First-principles data

Task: estimate the RPBE result for transgranular (lattice) diffusion of N in fcc Cu (remark: the same calculation in r2SCAN missed its lab check).
Answer: energy of the substitutional N above the most stable state of N there 0.69 eV and energy of the interstitial N above the most stable state of N there 0.00 eV

Q: What does DFT-PBEsol give for N diffusion along the coincidence interface of Cu(111) with N-terminated WC-type TaN(0001) (commensurate 4:3 interface supercell, rotated 30°, TaN strained -0.6%/-0.6%) (remark: the same calculation in r2SCAN missed its lab check; an idealized interface)?
A: The energy of the substitutional N above the most stable state of N there is 0.21 eV and the energy of the interstitial N above the most stable state of N there is 0.00 eV.

Q: What does DFT-r2SCAN give for N diffusion along the Σ5 (210)[001] symmetric tilt grain boundary in bcc W (remark: this method missed its lab check)?
A: The energy of the substitutional N above the most stable state of N there is 1.03 eV and the energy of the interstitial N above the most stable state of N there is 0.00 eV.

Q: What does DFT-PBEsol give for N migration in bulk Ru (remark: the same calculation in r2SCAN missed its lab check)?
A: The energy of the substitutional N above the most stable state of N there is 1.79 eV and the energy of the interstitial N above the most stable state of N there is 0.00 eV.